Simulation summary

LDA run on HgTl2PbCl4 in C2/m finished: computed direct band gap = 1.927 eV
optPBE-vdW run on Al1 La1 Si1 in P63/mmc, No. 194 finished: formation enthalpy = -0.7 eV per atom
optB86b-vdW run on Hg3 Mo1 N4 in Pmn21, No. 31 finished: hole effective mass (harmonic mean over directions) = 1.269 m_e
PBEsol run on Ca6S5Te in C2/m finished: bulk modulus = 56 GPa
HSE06 run on Au1 Ta1 in Cmme, No. 67, at a pressure of 10 GPa finished: computed bandgap energy = 0.0 eV
TM run on Ca1 Ge1 In4 Se8 in R3m, No. 160, in the CaGeIn4S8 lattice (remark: doubtful: a control may not isolate what it is meant to, or may not be quite as described) finished: computed bandgap energy = 0.0 eV
r²SCAN run on Al6 Ba1 Pt1 in P4/mmm, No. 123 finished: density of states within about 0.2 eV of the Fermi energy = 0.281 states/eV per atom
PET-MAD-S 1.6 (machine-learned potential) run on Ta2V2C3 in R3m finished: formation enthalpy = -0.6 eV per atom
v2-sregTM run on Na2 O4 Se1 in I-42m, No. 121 finished: computed bandgap energy = 4.0 eV
HSE06 run on Mg1 Pb2 S1 Se2 in Imm2, No. 44, in the Pb2CdSSe2 lattice finished: computed bandgap energy = 1.2 eV
PBEsol run on Ge4 Pb3 Si1 in Pmm2, No. 25 finished: density of states within about 0.4 eV of the Fermi energy = 0.220 states/eV per atom, polycrystalline shear modulus in the Voigt-Reuss-Hill approximation = 19.45 GPa, modulus of elasticity (Hill average) = 51.35 GPa, max. Γ phonon freq. (computed cell) = 334.7 cm⁻¹, alloy formation enthalpy from the Pmm2 parent compounds Pb3Ge5 and Pb3Si5 = 4.022 meV atom⁻¹, Poisson's ratio νH in the Hill approximation = 0.320
r²SCAN run on Al1 As2 B1 in P-4m2, No. 115, (100) biaxial strain, ε = -2% finished: strain energy per atom = 10.99 meV atom⁻¹, half-trace of the in-plane stress tensor (compression negative) = -4.963 GPa